1. wurtzite AlN (P63mc), Cd on Al's site, charge 0, spin 1/2, about C3v symmetry, nucleus: Al with 4 N at 1.89 to 1.90 Å, 2.8 Å from the atom with the most spin: HSE06 quadrupole coupling constant C_Q(²⁷Al) 1.39 MHz, EFG asymmetry parameter η 0.00, local spin population from Voronoi analysis -0.003 electrons, s-projected spin magnetization within the atom's PAW sphere 0.001 electrons, integrated p spin density inside the atomic PAW sphere -0.002 electrons, d-orbital spin population in the atom's PAW sphere -0.001 electrons